According to r2SCAN with semicore states, an O atom (bonded to 1 In, 2 Ga and 1 Zn at 1.87 to 2.49 Å) in InGaZnO4 in the amorphous phase (non-defective cell, melt-quench realization 3) (remark: such values missed their lab check; a learned potential made the glass; the sign means little, as η is near 1) has a ¹⁷O quadrupolar coupling constant C_Q of 3.11 MHz.